antiperovskite InNTi3, -0.8% uniaxial strain along [001] by MS-PBEl → elastic strain energy -0.701 meV/atom, uniaxial stress (+ tensile, − compressive) 1.317 GPa
FeCo5Ga2 (I4/mmm), -1% uniaxial strain along [100] by DFT-PBEsol → lattice parameter c 11.48 Å, crystal density 9.037 g/cc, mean nearest-neighbour distance 2.426 Å, minimum first-shell distance around Co 2.411 Å, longest Co–X distance (X = first-shell neighbor) 2.970 Å, mean transverse normal strain 0.348 %
Nb11Mo (Cmmm) by DFT-PBEsol → min. optical phonon freq. at Γ (imag. as negative) 106.8 cm^-1
C5H8F4N2O (C2/c), at 2 GPa by rVV10 → min. optical phonon freq. at Γ (imag. as negative) 40.89 cm^-1